Calculated properties

[DFT-r2SCAN] Ca2ScWS3O3 in P1, No. 1: lowest q = 0 optical phonon frequency ν_opt (minus sign if imaginary) = 97.25 cm⁻¹
[DFT-HSE06] Sn4CdSeTe4 in R3m (remark: doubtful: the gap is so narrow that the bands may be inverted): hole effective mass mh* harmonically averaged over directions = 0.395 mₑ